First-principles data

Ag2 Au3 Mg1 Sc1 (C2, no. 5) by DFT-PBEsol → calculated band gap 0.00 eV
Nb1 S1 Se2 Sn2 Te3 (Cm, no. 8) by PBEsol+DMFT → calculated band gap 0.00 eV
Be2 Hg3 S1 Se4 (R3m, no. 160) by DFT-r2SCAN → calculated band gap 0.21 eV
Co1 Ni8 Pt2 (C2/m, no. 12), +1% equibiaxial strain in (010) by HISS → calculated band gap 0.00 eV
In2AlP3 (C2/m), +2.25% biaxial strain in the (001) plane by DFT (LDA) → calculated band gap 0.00 eV
Bi1 Ge2 Sc1 Te5 (P3m1, no. 156) by GW (G₀W₀@HSE06) → calculated band gap 1.00 eV
Co1 Ni1 Pd1 Si6 (P3m1, no. 156) by DFT-PBEsol → calculated band gap 0.00 eV
As1 B2 Sb1 (Cm, no. 8) by evGW0@r²SCAN → calculated band gap 1.30 eV
Li1 O6 Ru1 Y2 (C2/m, no. 12), at a pressure of 10 GPa by PBEsol+DMFT → calculated band gap 1.01 eV
Hf3 Pd1 Si3 (C2/m, no. 12) by WC → calculated band gap 0.00 eV
Mn1 Mo1 O6 Sr2 (I4/m, no. 87) by DFT-HSE06 (remark: doubtful) → calculated band gap 0.00 eV
WSi2 (Pnma), +1.6% biaxial strain in the (001) plane by DFT-HSE06 → calculated band gap 0.00 eV [expt.: WSi2 (hexagonal, P6222): band gap = 0.4 eV (film, thermal gap from intrinsic region above 800 K, metastable phase, sheet resistivity vs temperature)]